Calculated properties

When interstitial Co in diamond cubic Si (Fd-3m) (charge +1, spin 1, about Td symmetry, nucleus: Co with 10 Si at 2.42 to 2.74 Å, part of the defect and with the most spin) is calculated with r2SCAN on HSE06 geometries (remark: not checked against measurements), the cobalt-59 electric quadrupole coupling constant eQV_zz/h is 0.00 MHz.